GaTaHfC (P3̄m1, trigonal), gallium-site germanium, 1 in every 8 substituted by DFT-PBEsol → average DOS within approximately ±0.4 eV of the Fermi level 0.317 states/eV per atom
Hf₂S (dihafnium sulfide) (P6₃/mmc, hexagonal) by rMS-RPBEl → average DOS within approximately ±0.4 eV of the Fermi level 0.446 states/eV per atom